At the r²SCAN-D4/SMD//B3LYP-D4 level, the Br₂-induced oxidation in water of the Cd–Te linkage in a Cd(OH)(H₂O)₂–TeH cluster representing CdTe (3 additional explicit water molecules, 1 M etchant, stepwise oxidation, alternative to the lowest pathway found) (remark: this method missed its lab check; rough, as a constrained structure stands in for a saddle; the vibrations don't confirm a saddle; the metal has fewer neighbors than in many solids, so may react far more easily than its film; the metal may hold too few waters; ωB97M-V's barriers on metals are below measured ones) shows a Gibbs free energy barrier at 25 °C (largest rise from the reactants or any preceding minimum) of 14.9 kJ mol⁻¹.
At the PBE0-D3(BJ)/SMD//B3LYP-D4 level, the breaking of the In-O bond in a cluster model of In₂O₃, InCl₂(H₂O)-OIn(OH)₂(H₂O), by HF with H₃O⁺ participation in the aqueous phase (with 3 extra waters treated explicitly, 1 mol L⁻¹ preassembled etchant, metal first coordinates the incoming group) (remark: this method missed its lab check; the metal has fewer neighbors than in many solids, so may react far more easily than its film; the metal may hold too few waters; ωB97M-V's barriers on metals are below measured ones; forms with a further bridge, which can be much lower, were left out) shows a Gibbs free energy barrier at 25 °C (largest rise from the reactants or any preceding minimum) of 36.8 kJ mol⁻¹ and a log10 of the Eyring rate constant per bond (s⁻¹) at 25 °C and 1 M preassociated etchant of 6.3.
At the r²SCAN-D4/SMD//B3LYP-D4 level, splitting of Si(CH₃)₂(OH)–OSiH₃ (a cluster mimicking low-k organosilica) at the Si–O bond by H₂PO₄⁻ under aqueous conditions (3 extra explicit H2O, [etchant] = 1 M, associative pathway) (remark: this method missed its lab check) shows a Gibbs free energy barrier at 25 °C (largest rise from the reactants or any preceding minimum) of 90.6 kJ mol⁻¹ and a log10 of the Eyring rate constant per bond (s⁻¹) at 25 °C and 1 M etchant of -3.1.
According to ωB97M-V/C-PCM//B3LYP-D4, the aqueous-phase scission of the Si–Si bond in SiH₃-SiH₃ (a molecular model of silicon) by HF (1 explicit waters beyond the reactants, c(etchant) = 1 mol/L, direct, no adduct) (remark: this method missed its lab check; a structure keeps a stray imaginary mode) has a Gibbs free energy barrier at 25 °C (largest rise from the reactants or any preceding minimum) of 173.1 kJ mol⁻¹ and a log10 of the Eyring rate constant per bond (s⁻¹) at 25 °C and 1 M etchant of -17.5.
At the PBE0-D3(BJ)/SMD//B3LYP-D4 level, NH₄⁺-assisted cleavage by F⁻ of the Ge–Si bond in a GeH₃-SiH₃ cluster representing SiGe in water (3 extra explicit H2O, preassociated etchant at 1 mol/L, alternative to the lowest path found, direct route, no adduct) (remark: this method missed its lab check; rough, as a constrained structure stands in for a saddle; ωB97M-V's barriers for Ge and SiGe are far above those from measured etch rates) shows a Gibbs free energy barrier at 25 °C (largest rise from the reactants or any preceding minimum) of 169.2 kJ mol⁻¹.
According to DLPNO-CCSD(T)/CBS//B3LYP-D4 plus ωB97M-V/SMD solvation, the aqueous oxidation of the Si-H bond of Si(SiH3)2(OH)-H (a cluster model of silicon) by H2O2 with F⁻ (3 further explicit waters, etchant at 1 mol/L, its parts already together, multistep oxidation) (remark: this method missed its lab check) has a Gibbs free energy barrier at 25 °C (largest rise from the reactants or any preceding minimum) of 87.3 kJ mol⁻¹ and a log10 of the Eyring rate constant per bond (s⁻¹) at 25 °C and 1 M preassociated etchant of -2.5.
According to r²SCAN-D4/SMD//B3LYP-D4, HF₂⁻-mediated Zr–O bond cleavage in the ZrF₃-OSi(OH)₃ cluster model of zirconium silicate in aqueous solution (explicit solvation by 3 further H2O, 1 mol dm⁻³ etchant, mechanism in which the metal first coordinates the new ligand) (remark: this method missed its lab check; the metal has fewer neighbors than in many solids, so may react far more easily than its film; the metal may hold too few waters; ωB97M-V's barriers on metals are below measured ones; forms with a further bridge, which can be much lower, were left out) has a Gibbs free energy barrier at 25 °C (largest rise from the reactants or any preceding minimum) of 37.8 kJ mol⁻¹ and a log10 of the Eyring rate constant per bond (s⁻¹) at 25 °C and 1 M etchant of 6.2.
At the PBE0-D3(BJ)/SMD//B3LYP-D4 level, the aqueous cleavage of the Ge-Ge bond of GeH2(GeH3)-GeH3 (a cluster model of germanium) by HF2⁻ (2 further explicit waters, etchant at 1 mol/L, direct path with no adduct) (remark: this method missed its lab check; a lower path may exist; ωB97M-V's barriers for Ge and SiGe are far above those from measured etch rates) shows a Gibbs free energy barrier at 25 °C (largest rise from the reactants or any preceding minimum) of 155.9 kJ mol⁻¹ and a log10 of the Eyring rate constant per bond (s⁻¹) at 25 °C and 1 M etchant of -14.5.
At the ωB97M-V/C-PCM//B3LYP-D4 level, the aqueous cleavage of the Si-O bond of Si(CH3)2-O in the ring Si(CH3)2O(SiH2O) (a cluster model of a low-k organosilicate) by water (associative pathway in pure water, 3 extra explicit H2O) (remark: this method missed its lab check) shows a Gibbs free energy barrier at 25 °C (largest rise from the reactants or any preceding minimum) of 64.5 kJ mol⁻¹ and a log10 of the reaction rate per bond in 1/s from the Eyring equation for pure water at 25 °C of 1.5.
According to r²SCAN-D4/SMD//B3LYP-D4, the reaction of Si(OH)₃-F with aqueous H₃O⁺ that breaks the Si-F bond by acid hydrolysis (extra explicit waters: 4, etchant: 1 M, mechanism: associative, path: alternative to the lowest found) (remark: this method missed its lab check; probably too high, as the hydronium must stay beside the bond) has a Gibbs free energy barrier at 25 °C (largest rise from the reactants or any preceding minimum) of 83.9 kJ mol⁻¹.
At the DLPNO-CCSD(T)/CBS//B3LYP-D4 plus ωB97M-V/SMD solvation level, the Si–F bond-breaking reaction of Si(OH)₃-F with water in the aqueous phase (associative pathway in pure water, 2 extra explicit H2O) (remark: this method missed its lab check) shows a Gibbs free energy barrier at 25 °C (largest rise from the reactants or any preceding minimum) of 91.5 kJ mol⁻¹ and a log10 of the reaction rate per bond in 1/s from the Eyring equation for pure water at 25 °C of -3.2.
According to r²SCAN-D4/SMD//B3LYP-D4, the wet chemical oxidation of the Si-Si bond of Si(SiH₃)(OH)₂-SiH₃ (Si cluster model) with aqueous H₂O₂ (6 additional explicit water molecules, 1 M etchant, stepwise oxidation, alternative to the lowest pathway found) (remark: this method missed its lab check) has a Gibbs free energy barrier at 25 °C (largest rise from the reactants or any preceding minimum) of 55.0 kJ mol⁻¹.
According to r²SCAN-D4/SMD//B3LYP-D4, the oxidation of the Ge–Si bond in SiGe (modeled by the cluster Ge(SiH₃)₂(OH)-SiH₃) by H₂O₂ combined with HF in aqueous solution (3 more explicit waters, c(etchant) = 1 mol/L, etchant preassembled, oxidation in multiple steps) (remark: this method missed its lab check; ωB97M-V's barriers for Ge and SiGe are far above those from measured etch rates) has a Gibbs free energy barrier at 25 °C (largest rise from the reactants or any preceding minimum) of 66.3 kJ mol⁻¹ and a log10 of the Eyring rate constant per bond (s⁻¹) at 25 °C and 1 M preassociated etchant of 1.2.
At the PBE0-D3(BJ)/SMD//B3LYP-D4 level, the aqueous cleavage of the Si-H bond of SiH2(CH3)-H (a cluster model of hydrogen-rich SiC or SiCO) by HF (3 more waters included explicitly, 1 mol dm⁻³ etchant, proceeds directly with no adduct) (remark: this method missed its lab check) shows a Gibbs free energy barrier at 25 °C (largest rise from the reactants or any preceding minimum) of 93.6 kJ mol⁻¹ and a log10 of the Eyring rate constant per bond (s⁻¹) at 25 °C and 1 M etchant of -3.6.
At the PBE0-D3(BJ)/SMD//B3LYP-D4 level, the aqueous cleavage of the Zr-O bond of Zr(OH)3-OZr(OH)3 (a cluster model of ZrO2) by OH⁻ (2 further explicit waters, etchant at 1 mol/L, hydrolysis) (remark: this method missed its lab check; the metal has fewer neighbors than in many solids, so may react far more easily than its film; the metal may hold too few waters; ωB97M-V's barriers on metals are below measured ones; forms with a further bridge, which can be much lower, were left out) shows a Gibbs free energy barrier at 25 °C (largest rise from the reactants or any preceding minimum) of 40.8 kJ mol⁻¹ and a log10 of the Eyring rate constant per bond (s⁻¹) at 25 °C and 1 M etchant of 5.6.
According to ωB97M-V/SMD//B3LYP-D4, NH₂O⁻-mediated Ge–Si bond scission in the SiGe model cluster GeH(SiH₃)₂-SiH₃ in water (with 3 extra explicit water molecules and 1 M etchant, via a direct route with no adduct, other than the lowest route identified) (remark: this method missed its lab check; ωB97M-V's barriers for Ge and SiGe are far above those from measured etch rates) has a Gibbs free energy barrier at 25 °C (largest rise from the reactants or any preceding minimum) of 137.9 kJ mol⁻¹.
At the ωB97M-V/SMD//B3LYP-D4 level, the oxidation of the Si–Si bond in the silicon cluster model Si(OH)₃–SiH₂SiH₃ by aqueous peracetic acid (3 additional explicit water molecules, 1 M etchant, stepwise oxidation) (remark: this method missed its lab check) shows a Gibbs free energy barrier at 25 °C (largest rise from the reactants or any preceding minimum) of 74.4 kJ mol⁻¹, a log10 of the Eyring rate constant per bond (s⁻¹) at 25 °C and 1 M etchant of -0.2 and a per-bond log_10(k_TST/L mol⁻¹ s⁻¹) at 25 °C in the dilute limit of -0.2.
According to LC-ωPBE-D3(BJ)/SMD//B3LYP-D4, the H₂O₂-induced oxidation in water of the Si–Ge linkage in a Si(OH)₃–Ge(SiH₃)₃ cluster representing SiGe (3 additional explicit water molecules, 1 M etchant, stepwise oxidation) (remark: this method missed its lab check; ωB97M-V's barriers for Ge and SiGe are far above those from measured etch rates) has a Gibbs free energy barrier at 25 °C (largest rise from the reactants or any preceding minimum) of 105.0 kJ mol⁻¹ and a log10 of the Eyring rate constant per bond (s⁻¹) at 25 °C and 1 M etchant of -5.6.
At the PBE0-D3(BJ)/SMD//B3LYP-D4 level, H₃PO₄-assisted hydrolysis of the Ge–Ge bond in the germanium cluster model Ge(GeH₃)₂(OH)-GeH₃ in aqueous solution (3 more waters included explicitly, 1 mol dm⁻³ etchant, proceeds directly with no adduct) (remark: this method missed its lab check; ωB97M-V's barriers for Ge and SiGe are far above those from measured etch rates) shows a Gibbs free energy barrier at 25 °C (largest rise from the reactants or any preceding minimum) of 141.3 kJ mol⁻¹ and a log10 of the Eyring rate constant per bond (s⁻¹) at 25 °C and 1 M etchant of -12.0.
According to LC-ωPBE-D3(BJ)/SMD//B3LYP-D4, wet etching of the Si-O bond of SiF₃-OAl(OH)₃⁻ by HF₂⁻ (cluster model of a silicate of Al) (extra explicit waters: 3, etchant: 1 M, mechanism: associative, path: alternative to the lowest found) (remark: this method missed its lab check; continuum solvation is poor at so high a charge; the metal has fewer neighbors than in many solids, so may react far more easily than its film; the metal may hold too few waters; forms with a further bridge, which can be much lower, were left out) has a Gibbs free energy barrier at 25 °C (largest rise from the reactants or any preceding minimum) of 51.5 kJ mol⁻¹.
At the PBE0-D3(BJ)/SMD//B3LYP-D4 level, aqueous Si–O hydrolysis (cluster: Si(OSiH₃)₃-OH, model for: SiO₂, reagent: H2O, assisting species: HF) (extra explicit waters: 3, etchant: 1 M, mechanism: associative, path: alternative to the lowest found) (remark: this method missed its lab check) shows a Gibbs free energy barrier at 25 °C (largest rise from the reactants or any preceding minimum) of 84.0 kJ mol⁻¹.
According to ωB97M-V/SMD//B3LYP-D4, the aqueous oxidation of the Si-Ge bond of Si(OH)3-Ge(GeH3)3 (a cluster model of SiGe) by HO2⁻ (3 further explicit waters, etchant at 1 mol/L, multistep oxidation) (remark: this method missed its lab check; a structure keeps a stray imaginary mode; ωB97M-V's barriers for Ge and SiGe are far above those from measured etch rates) has a Gibbs free energy barrier at 25 °C (largest rise from the reactants or any preceding minimum) of 34.4 kJ mol⁻¹ and a log10 of the Eyring rate constant per bond (s⁻¹) at 25 °C and 1 M etchant of 6.8.
According to ωB97M-V/SMD//B3LYP-D4, the Zr-O bond-breaking step in the wet etch of ZrF₃-OSi(OH)₃ (cluster model of Zr silicate) by aqueous HF with H₃O⁺ (with 3 extra waters treated explicitly, 1 mol L⁻¹ preassembled etchant, metal first coordinates the incoming group) (remark: this method missed its lab check; the metal has fewer neighbors than in many solids, so may react far more easily than its film; the metal may hold too few waters; ωB97M-V's barriers on metals are below measured ones; forms with a further bridge, which can be much lower, were left out) has a Gibbs free energy barrier at 25 °C (largest rise from the reactants or any preceding minimum) of 26.8 kJ mol⁻¹ and a log10 of the Eyring rate constant per bond (s⁻¹) at 25 °C and 1 M preassociated etchant of 8.1.
At the r²SCAN-D4/SMD//B3LYP-D4 level, acid hydrolysis of the Ge-Ge bond of GeH(GeH₃)(OH)-GeH₃ with H₃O⁺ in aqueous solution (germanium cluster model) (3 more waters included explicitly, 1 mol dm⁻³ etchant, proceeds directly with no adduct) (remark: this method missed its lab check; probably too high, as the hydronium must stay beside the bond; ωB97M-V's barriers for Ge and SiGe are far above those from measured etch rates) shows a Gibbs free energy barrier at 25 °C (largest rise from the reactants or any preceding minimum) of 165.5 kJ mol⁻¹ and a log10 of the Eyring rate constant per bond (s⁻¹) at 25 °C and 1 M etchant of -16.2.
According to PBE0-D3(BJ)/SMD//B3LYP-D4, the aqueous cleavage of the Si-C bond of Si(OH)2-CH2 in the ring Si(OH)2CH2(SiH2CH2) (a cluster model of SiC or SiCO) by water (direct reaction in pure water with 3 more waters included explicitly, no intermediate adduct) (remark: this method missed its lab check) has a Gibbs free energy barrier at 25 °C (largest rise from the reactants or any preceding minimum) of 119.4 kJ mol⁻¹ and a log10 of the reaction rate per bond in 1/s from the Eyring equation for pure water at 25 °C of -8.1.
According to ωB97M-V/C-PCM//B3LYP-D4, the aqueous cleavage of the Si-O bond of Si(OSi(OH)3)F2-OSi(OH)3 (a cluster model of SiO2) by acid hydrolysis with H3O⁺ (extra explicit waters: 3, etchant: 1 M, mechanism: associative, path: alternative to the lowest found) (remark: this method missed its lab check; probably too high, as the hydronium must stay beside the bond) has a Gibbs free energy barrier at 25 °C (largest rise from the reactants or any preceding minimum) of 94.4 kJ mol⁻¹.
According to PBE0-D3(BJ)/SMD//B3LYP-D4, the aqueous cleavage of the Ge-Ge bond of Ge(GeH3)(OH)2-GeH3 (a cluster model of germanium) by HF2⁻ (1 further explicit water, etchant at 1 mol/L, associative path) (remark: this method missed its lab check; with so few waters the barrier may be far off; ωB97M-V's barriers for Ge and SiGe are far above those from measured etch rates) has a Gibbs free energy barrier at 25 °C (largest rise from the reactants or any preceding minimum) of 112.9 kJ mol⁻¹ and a log10 of the Eyring rate constant per bond (s⁻¹) at 25 °C and 1 M etchant of -7.0.
At the ωB97M-V/C-PCM//B3LYP-D4 level, the NH₃-assisted H₂O₂ oxidation of the Si-Si bond of the Si model cluster SiF₃-SiH₃ in aqueous solution (3 more explicit waters, c(etchant) = 1 mol/L, etchant preassembled, oxidation in multiple steps) (remark: this method missed its lab check; a deeper minimum may come first, from which it would be higher) shows a Gibbs free energy barrier at 25 °C (largest rise from the reactants or any preceding minimum) of 37.7 kJ mol⁻¹ and a log10 of the Eyring rate constant per bond (s⁻¹) at 25 °C and 1 M preassociated etchant of 6.2.
At the LC-ωPBE-D3(BJ)/SMD//B3LYP-D4 level, the aqueous cleavage of the Si-H bond in SiH₂(NH₂)-H (cluster model of H-rich nitride or polysilazane) by HF₂⁻ (3 extra explicit H2O, [etchant] = 1 M, associative pathway) (remark: this method missed its lab check; probably overstates the barrier, as another protonated group would leave first) shows a Gibbs free energy barrier at 25 °C (largest rise from the reactants or any preceding minimum) of 73.7 kJ mol⁻¹ and a log10 of the Eyring rate constant per bond (s⁻¹) at 25 °C and 1 M etchant of -0.1.
According to PBE0-D3(BJ)/SMD//B3LYP-D4, aqueous Si-O scission with H₃PO₄ as the etching species (Si(OSiH₃)F₂-OSiH₃ cluster for SiO₂) (extra explicit waters: 2, etchant: 1 M, mechanism: associative, path: alternative to the lowest found) (remark: this method missed its lab check) has a Gibbs free energy barrier at 25 °C (largest rise from the reactants or any preceding minimum) of 61.4 kJ mol⁻¹.
At the DLPNO-CCSD(T)/CBS//B3LYP-D4 plus ωB97M-V/SMD solvation level, HF₂⁻-induced rupture of the Si–Si bond in the model silicon cluster SiH₃-SiH₃ in water (extra explicit waters: 2, etchant: 1 M, mechanism: associative, path: alternative to the lowest found) (remark: this method missed its lab check) shows a Gibbs free energy barrier at 25 °C (largest rise from the reactants or any preceding minimum) of 105.9 kJ mol⁻¹.
According to r²SCAN-D4/SMD//B3LYP-D4, the aqueous cleavage of the Si-C bond of SiH-CH2 at a corner of the cage Si4(CH2)6, whose other corners bear H (a cluster model of SiC) by water (3 additional explicit water molecules, pure water, direct pathway without an adduct, not the lowest path found) (remark: this method missed its lab check) has a Gibbs free energy barrier at 25 °C (largest rise from the reactants or any preceding minimum) of 212.5 kJ mol⁻¹.